Simulation summary

* Nb8Ir (Fmmm), (001) surface, 13.7 Å film: HSEsol calculated band gap E_g 0.00 eV